{"formula": "tetragonal Mg2Cd2Hg4Te3Se5", "sg": "I4mm", "xc": "PET-OMat-S (machine-learned potential)", "shear modulus (Hill average) [GPa]": 20.29, "Young's modulus (Hill average) [GPa]": 53.42, "highest zone-centre vibration of the computed cell [cm⁻¹]": 202.7, "Poisson's ratio (Hill average)": 0.316, "longitudinal speed of sound in a polycrystal [km/s]": 3.173, "transverse speed of sound in a polycrystal [km/s]": 1.644}
{"formula": "orthorhombic Ti7RhAl4C4", "sg": "Aem2", "case": "far pair", "xc": "r2SCAN meta-GGA", "density of states within about 0.4 eV of the Fermi level [states/eV per atom]": 0.548, "interaction energy of the pair (negative for attraction) [eV]": 0.202}
{"formula": "tetragonal Sc3CoAu2", "sg": "P4/mmm", "case": "neutral Sc(Co) defect, 24-atom cell", "xc": "r2SCAN meta-GGA", "density of states within about 0.4 eV of the Fermi level [states/eV per atom]": 0.680, "spin polarisation near the Fermi level [%]": -1.04, "net spin moment of the cell [μB]": 1.196, "largest spin moment on one atom [μB]": 1.411}
{"formula": "orthorhombic Ca3Cu2O5", "sg": "Immm", "xc": "DFT (PBEsol)", "density of states within about 0.4 eV of the Fermi level [states/eV per atom]": 0.191}